First-principles data

Compound; Symmetry; System; Functional; Remark; Formation energy E_f [eV]
tetragonal Cs2PdCuCl6; I4/mmm; neutral chlorine vacancy defect (Vac(Cl)) (next to 1 Cu and 1 Pd), vs. pure elements, 30 atoms/cell; r2SCAN+SOC; doubtful: it includes the strain energy of another functional's geometry; 1.5
trigonal CoNiCu2; P3m1; neutral copper vacancy defect (Vac(Cu)) (next to 3 Co and 9 Cu), vs. pure elements, 36 atoms/cell; r2SCAN+rVV10; doubtful: it includes the strain energy of another functional's geometry; 1.4